Compound; Symmetry; Case; Theory; Remark; Result
monoclinic hafnium oxide; -; Mn(Hf), spin-polarized, total moment 3 μB at charge state 0 and 4 μB at charge state -1; HISS; "the host also self-traps holes; such barriers missed their lab check, and real ones can be far lower"; "classical hole capture barrier at charge -1 from the configuration coordinate diagram 0.16 eV; non-radiative hole-capture barrier by Marcus theory, starting from charge state -1 0.09 eV"
β-silicon nitride; P6_3/m; Fe(i), spin-polarized, total moment 4 μB at charge state +2 and 3 μB at charge state +1; DFT-r2SCAN; such barriers missed their lab check, and real ones can be far lower; "classical hole capture barrier at charge +1 from the configuration coordinate diagram 0.00 eV; non-radiative hole-capture barrier by Marcus theory, starting from charge state +1 0.00 eV"
alpha-quartz silica; P3_221; Be(Si), spin-polarized, total moment 1 μB at charge state +1 and 0 μB at charge state 0; DFT-r2SCAN; "the same atoms are lower as another defect; the spin is unsure; from an extrapolated curve; such barriers missed their lab check, and real ones can be far lower"; "classical hole capture barrier at charge 0 from the configuration coordinate diagram 0.15 eV; non-radiative hole-capture barrier by Marcus theory, starting from charge state 0 0.16 eV"
wurtzite GaN; P63mc; Ge on N's site, net spin 0 μB at charge +5 and 1 μB at charge +4, in a metastable form at charge +5; DFT-r2SCAN; "it has rearranged away from the named sites; the same atoms are lower as another defect; one charge is never the lowest (negative U); an unsure charge correction; one charge would lose its carrier to a band; such barriers missed their lab check, and real ones can be far lower"; "classical hole capture barrier at charge +4 from the configuration coordinate diagram 0.61 eV; non-radiative hole-capture barrier by Marcus theory, starting from charge state +4 0.61 eV"
β-gallium oxide; -; V(O)–H(i) complex, O site with 3 Ga ligands, mean bond length 1.91 Å, net spin moment 1 μB when the charge is +2 and 0 μB when it is +1, metastable geometry at charge +1; DFT-r2SCAN; "one charge is never the lowest (negative U); the pair isn't bound at some charges; the host also self-traps holes; from an extrapolated curve; such barriers missed their lab check, and real ones can be far lower"; classical hole capture barrier at charge +1 from the configuration coordinate diagram 0.00 eV
InGaZnO4 (IGZO); P2/m; V(O)–V(O) complex, cation-ordered cell, pair of O sites: 2 Ga + 2 Zn neighbours, average bond length 1.99 Å, and 2 Ga + 2 Zn neighbours, average bond length 1.99 Å, M = 1 μB at charge +1, M = 0 μB at charge 0, metastable structure in charge state +1; DFT-r2SCAN; "one charge is never the lowest (negative U); such barriers missed their lab check, and real ones can be far lower"; "classical barrier for electron capture at charge state +1 (configuration-coordinate diagram) 0.06 eV; ΔE_b for e⁻ capture (Marcus), initial charge state +1 0.05 eV; classical hole capture barrier at charge 0 from the configuration coordinate diagram 0.04 eV; non-radiative hole-capture barrier by Marcus theory, starting from charge state 0 0.03 eV"
sapphire (alumina); -; Pd(Al), spin-polarized, total moment 1 μB at charge state 0 and 2 μB at charge state -1; HISS; such barriers missed their lab check, and real ones can be far lower; "classical barrier for electron capture at charge state 0 (configuration-coordinate diagram) 2.15 eV; ΔE_b for e⁻ capture (Marcus), initial charge state 0 2.44 eV; non-radiative hole-capture barrier by Marcus theory, starting from charge state -1 0.92 eV"
silicon-I; -; Ge(i), M_tot = 1 μ_B at q = +1, M_tot = 0 μ_B at q = 0, metastable state at q = +1; DFT-HSE06; "one charge is never the lowest (negative U); from an extrapolated curve; such barriers missed their lab check, and real ones can be far lower"; "classical barrier for electron capture at charge state +1 (configuration-coordinate diagram) 0.36 eV; classical hole capture barrier at charge 0 from the configuration coordinate diagram 0.01 eV"